First-principles data

| Formula | Symmetry | Functional | Real part of the dielectric function at 633 nm | Imaginary part of the relative permittivity at 633 nm |
|---|---|---|---|---|
| orthorhombic ZrTi₂ | Cmcm | r2SCAN | 0.35 | 27 |
| Y5Se5S2 | C2/m | r²SCAN+rVV10 | 5.3 | 0.85 |
| orthorhombic Sr₂Au₂Ge₃ | Cmcm | r2SCAN | 7.1 | 18 |
| tetragonal BiPtInO₆ | P4₂nm | r2SCAN | 9.0 | 3.6 |